Computed values

- Ge2Sn (P-3m1), (10-11) surface, H-terminated 7.0 Å slab: PBE computed band gap 0.00 eV
- Pb5S2Se3 (I4/mmm), (100) surface, 6.4 Å film: PBE computed band gap 0.00 eV
- NiSb2 (Pnnm), neutral vacant Sb site (Va(Sb)), 24 atoms/cell: r²SCAN density of states within about 0.4 eV of the Fermi level 0.445 states/eV per atom
- WMo2 (P-3m1), (11-20) surface, film thickness 4.5 Å: PET-OMAD-S (machine-learned potential) surface energy 3.04 J/m2